{"formula": "SnSi3", "sg": "P3m1", "case": "+1.6% uniaxial strain along [11-20], other dimensions held", "xc": "PET-OMAD-S (machine-learned potential)", "lowest ω_opt(Γ) (< 0 if imaginary) [cm^-1]": 66.29}